{"formula": "LiFeTiO4", "sg": "Imma", "case": "(110) surface", "xc": "r2SCAN+U", "anion-site hydrogen adsorption energy ΔE_ads [eV]": -1.07}
{"formula": "wolframite-type ScTaO4", "xc": "r2SCAN+rVV10", "atomic volume [A^3/atom]": 11.6}
{"formula": "Ag15CuCd8Si8S32", "sg": "P1, #1", "case": "(01-1) facet", "xc": "r2SCAN", "surface formation energy [J m⁻²]": 0.28}
{"formula": "La3Pt4In7", "sg": "C2/m, #12", "case": "(112) facet", "xc": "r2SCAN", "remark": "on (112), O next to In and La, H to La and Pt", "energy barrier for H2O dissociation from the molecularly adsorbed state (r²SCAN) [eV]": 0.46, "DFT-r2SCAN transition-state energy for bond cleavage in H2O [eV]": -0.422}
{"formula": "Y2InSn3", "sg": "Amm2, #38", "xc": "r2SCAN+rVV10", "incompressibility [GPa]": 65}
{"formula": "Ca3Al2O6", "sg": "R-3, #148", "xc": "r2SCAN", "formation energy per atom [eV atom⁻¹]": -3.22, "observed": "Ca3Al2O6 (Pa-3): formation enthalpy -3600 kJ/mol (298 K)"}
{"formula": "CaPtCd", "sg": "Pnma", "case": "(210) surface", "xc": "r2SCAN", "work function Φ [eV]": 3.50}
{"formula": "Ca2Au3As", "sg": "Cmce, #64", "xc": "r2SCAN", "shear modulus G [GPa]": 21, "Young's modulus (Y) [GPa]": 57}